First-principles data

| Compound | Space group | Case | Method | WF [eV] |
|---|---|---|---|---|
| (1 1 0) ScAuZnAl surface | F-43m | 4.5 Å thick film | HSE06 | 4.09 |
| (1 0 0) Sc2Mn2CSi2 surface | I4/mmm | 7.5 Å thick film | r²SCAN+rVV10 | 3.83 |
| (11-20) HfZrSbAs surface | P-6m2 | 3.9 Å thick film | PBEsol | 4.64 |
| (10-10) Fe3Al2Ge surface | P63/mmc | 8.4 Å thick film | r2SCAN | 4.43 |